Simulation summary

the reaction TiCp(NH)Cl* → TiCpNCl* + H* on N/Ti-terminated TiN(100) was studied in optB88-vdW//rev-vdW-DF2 (remark: the same calculation in rev-vdW-DF2 missed its lab check), where its activation energy (E_a) relative to the adsorbed reactant state equals 1.54 eV.

Within RPBE on rescaled PBEsol geometries, the ledge along [001] on the (110)-oriented surface of Cu [Fm-3m] (unreconstructed, one layer high, from the vicinal (210) surface with terraces 3.8 Å wide) (remark: such dipoles came out smaller than the few measured ones) is found to have a dipole moment per step-edge period μ_step (positive for a work function decrease) of 0.029 D.

Interstitial O in 4H-SiC [P63mc] (4H polytype, charge +1, spin 1/2, about Cs symmetry, nucleus: Si with 4 C at 1.86 to 1.89 Å, 4.41 Å from the atom with the most spin, mean of 2 alike) was studied in PBEsol on HSE06 geometries (remark: the isotropic part lacks core polarization), where its isotropic hyperfine interaction with the ²⁹Si nucleus equals -13.9 MHz and its ²⁹Si anisotropic hyperfine parameter b (with A∥ = a + 2b) equals -1.66 MHz.

Within r2SCAN+rVV10 + spin-orbit coupling, CO on Se's site in free-standing monolayer InSe (remark: the same atoms are lower as another defect; such values missed their lab check) is found to have a charge-state transition level (-1/-2) referenced to the VBM of 2.50 eV, a charge-state transition level (-1/-2) under the CBM of -0.45 eV and a CTL (-1/-2) w.r.t. vacuum of -3.74 eV.